{"compound": "interstitial O at the coincidence interface of Si-terminated NiSi2(111) with O-terminated α-quartz SiO2(0001)", "system": "area per solute 0.88 nm², supercell with 7:4 surface cells, rotation angle 19.1°, in-plane strains in SiO2 of 2.4% and 2.4%", "method": "DFT-r2SCAN", "remark": "not checked against measurements; an idealized interface, with no sites tried inside the SiO2; the partner has distorted; may depend strongly on the coverage; the conductor would break within itself first; the bare oxygen-rich face may have a lower form", "free surface segregation energy, bulk NiSi2 interstitial site → NiSi2 fracture surface (negative when surface-bound) [eV]": -2.69}